Computed values

AM05 predicts that Co4TaW (P-3m1) (remark: doubtful: it includes the strain energy of another functional's geometry) has an enthalpy of formation of -0.18 eV atom⁻¹.
r²SCAN+SOC predicts that PtAg5 (P-6m2) (remark: doubtful) has an average DOS within approximately ±0.4 eV of the Fermi level of 0.339 states/eV per atom.
PBEsol+SOC predicts that a (001)-oriented slab of Co3Ru2 (~13 Å thick ({110} of the parent cubic lattice), outermost Ru replaced by Ir) has a workfunction of 5.02 eV.
N12-SX gives HgS (Cmc2_1) a calculated energy gap of 0.49 eV. Experiment gives HgS (trigonal) a band gap of 2.0 eV (approximate value).